According to hybrid DFT (HSE06), C migration by the interstitial mechanism in MgO (rock-salt, charge +4) (remark: this method missed its lab check) has an energy barrier for migration in three dimensions of 2.68 eV.

According to DFT (r2SCAN), a random alloy of Cr0.75Fe2.25C (space group Pnma) has a formation energy from the elements of 0.2 eV per atom.

According to hybrid DFT (HSE06), the (110) surface of AgInTeSe (space group I212121) (ending in AgInTe2 over AgInSe2, from the bulk band edges) has an EA of 4.7 eV.

According to DFT (r2SCAN), the (101) surface plane of YPd2Ge (space group Pnma) (Y-terminated, with Y and Pd2Ge beneath) has a direction-averaged surface stress (tensile positive) of 0.8 N/m.

According to DFT (r2SCAN), the (10-11) surface plane of BaCaZn2Ge2 (space group P-3m1) (terminated by a half layer of Ca, with Zn beneath) has a surface formation energy of 0.8 J/m^2.

At the r²SCAN with HSE06 band edges level, a Sr vacancy defect in SrCu2O4 (space group I4_1/a) (remark: further charges may be stable) shows a (2+/0) transition level above the valence band of 0.77 eV, a (2+/0) transition level below the conduction band of 1.54 eV, a (0/2-) transition level above the valence band of 1.25 eV and a (0/2-) transition level below the conduction band of 1.07 eV.

At the DFT (r2SCAN) level, the (100) surface plane of alpha-CoSn3 (terminated by 2 Sn, with Co beneath) shows a surface formation energy of 0.5 J/m^2.

At the hybrid DFT (HSE06) level, Li on C's site in C (space group Fd-3m) shows a (0/-) acceptor level above the valence band of 2.36 eV, a (0/-) acceptor level below the conduction band of 2.94 eV, a (-/2-) double acceptor level above the valence band of 3.37 eV, a (-/2-) double acceptor level below the conduction band of 1.94 eV, a (2-/3-) triple acceptor level above the valence band of 4.41 eV and a (2-/3-) triple acceptor level below the conduction band of 0.89 eV.

At the hybrid DFT (HSE06) level, a S-vacancy complex in diamond-cubic germanium (space group Fd-3m) (remark: shallow levels aren't counted) shows a maximum stable charge of 1 e and a lowest stable net charge of -2 e.

According to DFT (r2SCAN), the (001) surface plane of Ba2LaRuO6 (space group C2/m) (terminated by a half layer of La, with O beneath) has a m_loc of the uppermost Ru sites of 1.45 Bohr magnetons.

According to hybrid DFT (HSE06), V3O6(AsO4) (space group P-4m2) has a computed monolayer band gap of 3.33 eV.

According to r²SCAN+rVV10 with HSE06 band edges, a F dopant on a Te site in CdZnTe2 (space group P-4m2) (under the most favorable growth conditions for the defect) has a defect formation energy with E_F halfway between the VBM and CBM of 1.57 eV.

At the DFT (r2SCAN) level, the (010) surface plane of Y3IrGa3 (space group C2/m) (Y3IrGa3-terminated, with Y3IrGa3 beneath) shows a perpendicular relaxation of the outermost iridium atoms away from the slab's central plane of -0.08 Å.

According to r²SCAN+rVV10, the (101) surface of BaHfTe3 (space group Pnma) (ending in half a plane of Te over Ba) has a direction-averaged surface stress (tensile positive) of 0.4 N/m.

At the DFT (r2SCAN) level, Ga in dilute solid solution in CaZnGe (space group P6_3/mmc) (remark: it replaces Ge) shows a solution enthalpy at the solid solubility limit of 0.13 eV and a volume difference relative to the pure host of 1.5 Å³ per solute atom.

At the r²SCAN+U level, a statistically disordered mixed crystal of (VxAl1−x)2O3 (x = 0.25) (space group R-3c) shows a mean nearest-neighbor V–O bond distance of 2.01 Å and a mean nearest-neighbor Al–O bond distance of 1.93 Å.